Computed values

amorphous InGaZnO4 of low density (5.24 g/cm³), O atom (bonded to 1 In, 1 Ga and 1 Zn; 3.97 Å from the defect) at interstitial H (charge -1; as a hydroxyl; nearest metals Ga at 2.3 Å, Zn at 2.6 Å, Ga at 2.7 Å, Ga at 3.0 Å and In at 3.6 Å)
functional: HSE06 on r²SCAN geometries
remark: such values missed their lab check; a learned potential made the glass; metals trap two of the electrons, and in HSE06 such forms are almost never as stable as charge +1
¹⁷O QCC (C_Q): 5.43 MHz